DFT results

formula; system; functional; remark; result
H_i in the interfacial region of Al2O3 on Si(001); 0.2 Å into the Si from interface 2, the lower (001) face of Si against Al2O3, bonded to 1 O at charge +1, bonded to 1 Si at charge -1; TASK; "one site in one model; one charge is only metastable; not converged with the cell's size; its depth differs with its charge; the same calculation in HSE06 missed its lab check"; Fermi energy relative to the Si VBM at which charge states +1 and -1 are equally stable -0.01 eV
Sc-doped layered hexagonal GaN (66.7% of cation sites, layers held flat); unstressed, disorder represented by a single Sc32Ga16N48 quasirandom cell; DFT (r2SCAN); -; "lattice parameter a 3.589 Å; lattice constant c 4.507 Å"
gallium arsenide GaAs; Co_Ga; DFT (r2SCAN); -; "Bader charge of the Co atom in charge state 0 0.50 e; Bader charge of the Co atom in charge state -1 0.53 e"
the reaction H2O* → OH* + H* on Mo(321); -; rev-vdW-DF2; not checked against measurements; ΔE_rxn (species adsorbed separately) -1.72 eV
amorphous InGaZnO4 (cooled at 270 K/ps); "O atom (of a hydroxyl; neighbours Ga at 1.89 Å (which has 4 O), Zn at 2.00 Å (4 O), In at 2.48 Å (6 O); H at 1.017 Å; 1.02 Å from the defect) at interstitial H (charge +1; as a hydroxyl; nearest metals Zn at 2.4 Å, In at 2.6 Å, Ga at 2.6 Å, In at 2.8 Å and In at 2.9 Å)"; LAK on r²SCAN geometries; "such values missed their lab check; a learned potential made the glass"; "¹⁷O QCC (C_Q) -4.47 MHz; quadrupolar asymmetry parameter ηQ 0.69"
anatase TiO2; Sn_Ti, charge +1, spin 1/2, about C2v symmetry, nucleus: O with 3 Ti at 1.92 to 1.99 Å, 2.71 Å from the atom with the most spin, mean of 4 alike; hybrid DFT (HSE06); -; "¹⁷O hyperfine coupling (Axx + Ayy + Azz)/3 -8.97 MHz; axial component of the ¹⁷O hyperfine tensor, (A∥ − A_iso)/2 -7.06 MHz; local spin population from Voronoi analysis 0.040 electrons; Ns↑ − Ns↓ in the atom's PAW sphere 0.001 electrons; p-orbital spin population in the atom's PAW sphere 0.036 electrons"
a Ga dangling bond (backed by three N) near the interface of Al2SiO5 on GaN(0001); 0.9 Å into the GaN from interface 1, the Ga face, (0001), of GaN against Al2SiO5, total charge 0, reaction: Ga• + H2 → Ga-H + H; hybrid DFT (HSE06); "one path at one site in one model; the end was held apart, and is no minimum; the released atom ends up bonded, not free; not checked against measurements"; "back-reaction barrier, Eb,rev 0.17 eV; reaction energy, ΔE 0.43 eV"
gas-phase dissociative ionization e⁻ + SiMe2(NH2)2 → SiMe(NH2)2 + CH3⁺ + 2 e⁻; -; B2GP-PLYP-D3(BJ)//ωB97X-D3(BJ); not checked against measurements; thermochemical threshold at 0 K 13.64 eV
methylated amorphous SiO2 (a model of SiOCH), with 2.8 Si-CH3 and 1.4 OH per nm², carrying the product of O-H* + Ru(cymene)(chd) → O-Ru(cymene)(chd·H)*; H2 adsorbed, at a gas pressure of 10 Pa, in a 1.45 nm² simulation cell; transition-state theory on ωB97M-V//r²SCAN+rVV10; "not checked against measurements; one patch of a glass that a learned potential made; the slab may have a lower form"; log10 of the equilibrium fractional coverage by the intact molecule at 250 °C, ignoring reactions -7.6
fluorinated bixbyite In2O3(111) with 10.1 F/nm²; etch step *InF4 + *O + HF(g) + HF(g) → *InF4-F + *O-H + HF(g) (HF splitting its H-F bond over InF4 and O, with a second HF as the proton's relay), 1.78 nm² supercell; rev-vdW-DF2//r²SCAN+rVV10; "not checked against measurements; a barrierless path may exist; a higher saddle may lie on the way; the saddle covers only a later part of the step; the saddle covers only part of the step; the saddle may be that of another motion; the surface has many forms, and lower ones may exist"; reverse barrier from the adsorbed products 0.36 eV
homogeneous gas-phase protolytic reaction between GeCl4 and N2H4 producing GeCl3NHNH2 and HCl; -; ωB97X-D3(BJ); -; "S(products) − S(reactants) at 298 K and 1 bar 5.1 J/(mol K); ΣZPE(products) − ΣZPE(reactants) -11.6 kJ mol⁻¹"
one Ru atom on free-standing monolayer 1T-HfSe2 with two Se vacancies, one in each face and as close as they can be; -; rev-vdW-DF2 on r²SCAN+rVV10 geometries; "not checked against measurements; the empty opening is metastable; leaving the opening costs more"; activation energy for penetration of the sheet from the site where it lands 1.23 eV
amorphous indium gallium zinc oxide with an atomic ratio of In:Ga:Zn = 2:1:1; "In atom (bonded to 6 O; 3.15 Å from the defect) at interstitial H (charge -1; as a hydroxyl; nearest metals Zn at 2.1 Å, Zn at 2.3 Å, Ga at 2.3 Å, In at 2.7 Å and In at 3.0 Å)"; HSE06 on r²SCAN geometries; "such values missed their lab check, which had only other elements; a learned potential made the glass; it may ionize in a larger cell; metals trap two of the electrons, and in HSE06 such forms are almost never as stable as charge +1"; QCC C_Q for In-115 -157 MHz
wurtzite AlN co-doped with Mg (8.33% of cation sites) and Zr (8.33% of cation sites); (0001) film, εxx = εyy = +2%, single SQS cell (Al40Mg4Zr4N48); DFT (r2SCAN); not checked against measurements; stiffened longitudinal acoustic velocity along c 9.41 km s⁻¹
a single Ni adatom on Ti(0001); -; transition-state theory on r²SCAN+rVV10 with PBEsol's prefactor; "this method missed its lab check on barriers; only a scale, as the barrier is under 3 kT"; "hopping rate per path in the easiest direction at 250 °C 2.3e+11 s⁻¹; hopping rate per path in the easiest direction at 400 °C 4e+11 s⁻¹"
H-terminated Si(100)-(2×1) (one H per dimer atom); "etch step (*Si)2(*SiH)SiF + HF(g) + H2O(g) → (*Si)(*SiH)SiF2 + *SiH + H2O(g) (HF breaking the Si-Si back bond, with H2O as the proton's relay; biaxially strained by +2%), cell area 1.23 nm²"; HSE06-D3(BJ)//r²SCAN+rVV10; "its k-points omit Γ, so the gap may be too wide; the saddle covers only part of the step"; calculated thin-slab band gap including surface states at the transition state 1.73 eV